First-principles data

LAK predicts that CuTa (#221) has a mean Fermi velocity of 3.390 10⁵ m/s.
DFT (PBE) gives AgNiPdSn (#156) a mean Fermi velocity of 3.594 10⁵ m/s.
DFT (PBEsol) predicts that AgCo (#166) (remark: doubtful) has a mean Fermi velocity of 3.338 10⁵ m/s.
DFT (PBE) predicts that Ru2TaTi (#123) (-0.5% isotropic strain within the (001) plane) has a mean Fermi velocity of 3.358 10⁵ m/s.
DFT (PBEsol) gives CoCu2Ti (P4mm) a mean Fermi velocity of 2.633 10⁵ m/s.
LDA (VWN) gives zirconium monochloride (ZrCl) (#166) a mean Fermi velocity of 2.376 10⁵ m/s.
DFT (PBE) predicts that Mg2PdZn (P4/mmm) (-3% uniaxial strain along [110]) (remark: doubtful) has a mean Fermi velocity of 9.309 10⁵ m/s and an energy relative to the unstrained cell of 5.790 meV/atom.
DFT (PBEsol) gives CuO2Zn (#99) (constrained to the ZnSnO2 lattice) a mean Fermi velocity of 4.953 10⁵ m/s.
r2SCAN meta-GGA predicts that Mo2PtRh (#25) (-1.6% isotropic strain within the (100) plane) (remark: doubtful) has a mean Fermi velocity of 4.429 10⁵ m/s.
r2SCAN meta-GGA predicts that Mg3Sn (#221) (remark: doubtful) has a mean Fermi velocity of 9.831 10⁵ m/s.
vdW-DF-cx predicts that IrAl3 (R-3m) (-2.4% uniaxial strain along [1-100]) (remark: doubtful) has a mean Fermi velocity of 6.435 10⁵ m/s.
DFT (PBEsol) gives FeMnTiV (#99) (at p = 10 GPa) a mean Fermi velocity of 3.677 10⁵ m/s.
DFT (PBEsol) gives CuAl3 (Pm-3m) (remark: doubtful) a mean Fermi velocity of 12.79 10⁵ m/s.
AM05+SOC predicts that Bi2PbSi (#156) has a mean Fermi velocity of 6.196 10⁵ m/s.
PBEsol+SOC predicts that Au3Bi (#225) has a mean Fermi velocity of 7.634 10⁵ m/s.
revTPSS predicts that moncheite (platinum ditelluride) (remark: doubtful) has a mean Fermi velocity of 5.382 10⁵ m/s.